Computed values

We ran r2SCAN on RhIr₂ [Immm] and found that its density of electronic states at εF is 0.92 per eV per atom. When SrLaPt₂ [P4/mmm] is calculated with r2SCAN, the mean Bader atomic volume of strontium is 18.7 Å³, the mean Bader atomic volume of lanthanum is 19.9 Å³ and the mean Bader atomic volume of platinum is 30.1 Å³. We ran r2SCAN on Sr6Rh2Au [P-31m] and found that its product of resistivity and electron mean free path along the least favourable axis is 38.6 ×10⁻¹⁶ Ω m². We ran r2SCAN+rVV10 on Rb₂NaPuBr₆ [P2₁/c] and found that its volume is 34.6 Å³ per atom.